Simulation summary

r2SCAN meta-GGA run on Mn2Fe2O5 in C2/m finished: max. atomic moment = 3.91 μB, energy by which FM order is favored over the best competing order = -273 meV per magnetic atom